DFT results

| compound | space group | case | method | result |
|---|---|---|---|---|
| Ru2NbTi | P4/mmm | vanadium substituting for niobium, 1 in 8 | r²SCAN | lattice parameter a 3.058 Å; unit-cell edge length c 12.78 Å; change in cell volume per atom -0.805 % |
| IrLiCs2Br6 | P-3m1 | (11-20) slab, 11.2 Å film | r²SCAN | calculated band gap 1.68 eV |